DFT results

orthorhombic ZnBeGe2N4 in #31 by DD-r²SCANH with spin-orbit coupling -> minimum direct energy gap less the fundamental gap with the dielectric-dependent hybrid DD-r²SCANH 0.00 eV
orthorhombic S in #60 by DD-r²SCANH -> minimum direct energy gap less the fundamental gap with the dielectric-dependent hybrid DD-r²SCANH 0.01 eV
tetragonal AgCuI2 in #122 by DD-r²SCANH with spin-orbit coupling -> minimum direct energy gap less the fundamental gap with the dielectric-dependent hybrid DD-r²SCANH 0.00 eV
Mg2SiO4 in P-3m1 by DD-r²SCANH -> minimum direct energy gap less the fundamental gap with the dielectric-dependent hybrid DD-r²SCANH 0.00 eV
cubic Y3In5O12 in #230 by DD-r²SCANH with spin-orbit coupling -> minimum direct energy gap less the fundamental gap with the dielectric-dependent hybrid DD-r²SCANH 0.00 eV
tetragonal CuCd2GaTe4 in #121 by DD-r²SCANH with spin-orbit coupling -> minimum direct energy gap less the fundamental gap with the dielectric-dependent hybrid DD-r²SCANH 0.00 eV
monoclinic Sr3Si4P6 in #11 by DD-r²SCANH with spin-orbit coupling -> minimum direct energy gap less the fundamental gap with the dielectric-dependent hybrid DD-r²SCANH 0.00 eV
monoclinic BiGaS3 in #11 by DD-r²SCANH with spin-orbit coupling -> minimum direct energy gap less the fundamental gap with the dielectric-dependent hybrid DD-r²SCANH 0.35 eV
rhombohedral Sr3Sc4O9 in #146 by DD-r²SCANH with spin-orbit coupling -> minimum direct energy gap less the fundamental gap with the dielectric-dependent hybrid DD-r²SCANH 0.05 eV
Cu2CdSiSeS3 in Cm by DD-r²SCANH with spin-orbit coupling -> minimum direct energy gap less the fundamental gap with the dielectric-dependent hybrid DD-r²SCANH 0.00 eV
orthorhombic Li(NH3)BH4 in #62 by DD-r²SCANH -> minimum direct energy gap less the fundamental gap with the dielectric-dependent hybrid DD-r²SCANH 0.09 eV
monoclinic P4S6 in #11 by DD-r²SCANH -> minimum direct energy gap less the fundamental gap with the dielectric-dependent hybrid DD-r²SCANH 0.14 eV